First-principles data

1. orthorhombic tantalum(V) oxide (space group Cmmm), C_O defect (site 1 of 3), 1 out of 20: DFT (PBEsol) computed largest gap near EF 0.606 eV, computed E_LUMO − E_HOMO 0.606 eV [measured: undoped Ta2O5 (phase not stated): band gap 3.9 eV]
2. In2Al3PAs4 (space group R3m): revM11 computed largest gap near EF 5.820 eV, computed E_LUMO − E_HOMO 5.820 eV
3. orthorhombic SrMgH4 (space group Cmc21): vdW-DF-cx computed largest gap near EF 2.578 eV, computed E_LUMO − E_HOMO 2.578 eV
4. triclinic Ba2PN3 (space group P-1), Sr_Ba defect (11-fold site), 1 out of 12: hybrid DFT (HSE06) computed largest gap near EF 2.894 eV, computed E_LUMO − E_HOMO 2.894 eV